First-principles data

Task: estimate the r2SCAN result for RhPtNiGa (F-43m) (+2.25% biaxial strain in the (110) plane, other dimensions held).
Answer: mean in-plane stress (negative in compression) 8.626 GPa

Q: What does optB88-vdW give for tetragonal Sb2InSn (P4/mmm, no. 123) (-3% biaxial strain in (001), no Poisson relaxation)?
A: The mean in-plane stress (negative in compression) is -4.477 GPa.

Task: estimate the PBEsol result for tetragonal Hf2FePtSb2 (I-42d, no. 122) (+2.4% biaxial strain in (001), no Poisson relaxation).
Answer: mean in-plane stress (negative in compression) 7.625 GPa

Q: What does r2SCAN give for cubic CrSi (chromium monosilicide) (P213, no. 198) ((110) plane strained biaxially by -1.5%)?
A: The mean in-plane stress (negative in compression) is -7.110 GPa.